Calculated properties

Hf2ScMn3Ge3 (Amm2, #38) by optB88-vdW (remark: doubtful: it includes the strain energy of another functional's geometry) => energy of mixing from ScMnGe and HfMnGe in the P-62m structure -7.286 meV/atom